cubic KBr (100)/orthorhombic GeS (100) stack | r2SCAN+rVV10 with HSE06 band edges | valence band offset Ev(KBr) − Ev(GeS) -1.79 eV | conduction band offset Ec(KBr) − Ec(GeS) 2.04 eV
Pm-3m CsHgF3(100) on Fd-3m Ge(100) | r2SCAN+rVV10 with HSE06 band edges | valence band offset Ev(CsHgF3) − Ev(Ge) -2.54 eV | conduction band offset Ec(CsHgF3) − Ec(Ge) -0.880 eV
orthorhombic La3TaO7 (110)/trigonal La2O3 (0001) stack | r2SCAN+rVV10 with HSE06 band edges | valence band offset Ev(La3TaO7) − Ev(La2O3) 0.367 eV | conduction band offset Ec(La3TaO7) − Ec(La2O3) 0.0204 eV
cubic BaO (100)/orthorhombic SrSnO3 (010) stack | r2SCAN+rVV10 with HSE06 band edges | valence band offset Ev(BaO) − Ev(SrSnO3) 0.616 eV | conduction band offset Ec(BaO) − Ec(SrSnO3) 0.269 eV
orthorhombic Sb2S3 (100)/cubic BaF2 (111) stack | r2SCAN+rVV10 with HSE06 band edges | valence band offset Ev(Sb2S3) − Ev(BaF2) 3.43 eV | conduction band offset Ec(Sb2S3) − Ec(BaF2) -3.62 eV
tetragonal Ba2PbO4 (112)/tetragonal ZrO2 (101) stack | r2SCAN+rVV10 with HSE06 band edges | valence band offset Ev(Ba2PbO4) − Ev(ZrO2) 0.301 eV | conduction band offset Ec(Ba2PbO4) − Ec(ZrO2) -2.98 eV
tetragonal CuAlSe2 (101)/cubic NaBr (110) stack | r2SCAN+rVV10 with HSE06 band edges | valence band offset Ev(CuAlSe2) − Ev(NaBr) 2.97 eV | conduction band offset Ec(CuAlSe2) − Ec(NaBr) -0.0602 eV
cubic KBr (110)/tetragonal CuInSe2 (110) stack | r2SCAN+rVV10 with HSE06 band edges | valence band offset Ev(KBr) − Ev(CuInSe2) -2.65 eV | conduction band offset Ec(KBr) − Ec(CuInSe2) 2.12 eV
orthorhombic BaCl2 (100)/cubic PbS (100) stack | r2SCAN+rVV10 with HSE06 band edges | valence band offset Ev(BaCl2) − Ev(PbS) -3.75 eV | conduction band offset Ec(BaCl2) − Ec(PbS) 2.06 eV
antiperovskite K3OI (110)/InSe (0001) (P63/mmc) stack | r2SCAN+rVV10 with HSE06 band edges | valence band offset Ev(K3OI) − Ev(InSe) 1.15 eV | conduction band offset Ec(K3OI) − Ec(InSe) 2.38 eV
orthorhombic ThSe2 (101)/hexagonal MoSe2 (0001) stack, fit 2 | r2SCAN+rVV10 with HSE06 band edges | valence band offset Ev(ThSe2) − Ev(MoSe2) -0.873 eV | conduction band offset Ec(ThSe2) − Ec(MoSe2) -1.22 eV
R-3m LiCoO2(0001) on Pca21 HfO2(210) | r2SCAN+rVV10 with HSE06 band edges | valence band offset Ev(LiCoO2) − Ev(HfO2) 0.919 eV | conduction band offset Ec(LiCoO2) − Ec(HfO2) -0.869 eV